Calculations on Ti6CuAl5 (Cmmm) with r2SCAN yield a lattice constant a of 3.930 Å, a lattice parameter b of 11.69 Å and a unit-cell parameter c of 8.192 Å. With r2SCAN, we obtain for the (110) surface of Y2PtAl (P4/mmm) (12.5 Å film) a WF of 3.58 eV. With rev-vdW-DF2, we obtain for an antimony dopant on a palladium site (Sb_Pd) in TiPdGe (P-62m) (dopant: Sb, 16.7%) an electronic density of states near the Fermi level (within about 0.4 eV) of 0.747 states/eV per atom. With SCAN+rVV10, we obtain for the (010) surface of SrCa2Te3 (Immm) (9.6 Å film) a CBM depth below vacuum of 2.60 eV. Calculations on the (11-20) TaWCN surface (P-6m2) (4.4 Å thick) with PET-OMAD-S (machine-learned potential) yield a surface formation energy of 3.20 J m⁻². Calculations on the neutral magnesium vacancy (V_Mg) in MgZn2O3 (Pmn21) (48-atom cell, chemical potentials of the pure elements) with HSE06 (remark: doubtful: it includes the strain energy of another functional's geometry) yield a formation enthalpy of 9.64 eV. With vdW-DF-C09, we obtain for N substituting for S (site 2 of 5) in Hf2TaS5Te (P1) (1 in 20) (remark: doubtful: the cells may differ in a second way, such as a distortion that only some of them made, so their differences needn't come from the stated change) an electronic density of states near the Fermi level (within about 0.4 eV) of 0.230 states/eV per atom. With r2SCAN, we obtain for AlIn3Cu2 (Fmm2) a 589 nm reflectivity of 78.54 %, a n(589 nm) of 2.552, an absorption index k at 589 nm of 5.912, a n(193 nm) of 0.437 and an absorption index k at 193 nm of 2.036. With DD-PBE0, we obtain for a titanium dopant on a silicon site (Ti_Si) in In2Si2O7 (indium pyrosilicate) (C2/m) (1 out of 6) a computed widest gap in the density of states around EF of 6.032 eV and a computed occupied-unoccupied gap of 6.032 eV. With HSE06, we obtain for an antimony dopant on a phosphorus site (Sb_P) (site 2 of 5) in a sheet of AsP5 (1 out of 25) a computed widest gap in the density of states around EF of 1.592 eV and a computed occupied-unoccupied gap of 1.592 eV. With optPBE-vdW, we obtain for the (11-20) niobium gallium carbide MAX phase surface (P63/mmc) (4.7 Å thick) a WF of 3.81 eV. With r2SCAN, we obtain for a lead dopant on an indium site (Pb_In) (site 2 of 3) in Sc5In3N8 (P4mm) (dopant: Pb, 8.33%) a lattice constant a of 3.227 Å, a unit-cell parameter c of 18.37 Å, an average of the 6 shortest interatomic distances from the doping site of 2.366 Å and a per-atom volume change ΔV/V0 of 0.750 %. Calculations on an aluminum dopant on a gallium site (Al_Ga) (3-fold site) in MoGa3 (P42/mnm) (1 out of 24) with r2SCAN yield a substitution energy of 0.05 eV. With PBEsol, we obtain for O substituting for F (site 3 of 3) in SrGaF5 (C2/c) (1 in 20) a computed widest gap in the density of states around EF of 3.681 eV and a computed occupied-unoccupied gap of 0.676 eV. With r²SCAN+D4, we obtain for the neutral indium vacancy (V_In) (site 2 of 5) in In2PAs (Pmm2) (32 atoms/cell) (remark: doubtful: the moment doesn't fit the electron count, so bands are partly filled on this k-mesh) a net magnetic moment of the simulation cell (spin only) of 1.902 Bohr magnetons and a largest local magnetic moment (spin contribution) of 0.244 Bohr magnetons. With HSE06, we obtain for Mg2Ge2PAs3 (C2) a computed widest gap in the density of states around EF of 1.786 eV and a computed occupied-unoccupied gap of 1.786 eV. Calculations on the (010) HfPdSi surface (P21/m) (7.8 Å thick) with HSE06 (remark: doubtful: it includes the strain energy of another functional's geometry) yield a surface formation energy of 2.38 J m⁻². With MACE-MPA-0 (machine-learned potential), we obtain for the (101) surface of Co2NiAl3 (P4/mmm) (10.7 Å film) a surface formation energy of 2.49 J m⁻². With PBEsol, we obtain for Pd6AgGa2 (Fmmm) a ΔHf of -0.41 eV atom⁻¹. With HSE06, we obtain for the (100) surface of CsAuClF2 (C2/m) (9.4 Å film) a CBM depth below vacuum of 3.90 eV. With r2SCAN, we obtain for MgCdHg2S4 (P-4m2) an atomic volume of 25.0 Å³ per atom. Calculations on ScZrTiAl (P4/nmm) with HSE06 yield a computed Eg of 0.00 eV. With mBEEF, we obtain for the neutral nitrogen vacancy (Vac_N) in V4CP2N (P-3m1) (32-atom cell, chemical potentials of the pure elements) (remark: doubtful: it includes the strain energy of another functional's geometry) a formation enthalpy of 1.36 eV. With LDA, we obtain for the (001) Mo2As3 surface (P21/m) (8.6 Å thick) a computed Eg of 0.00 eV.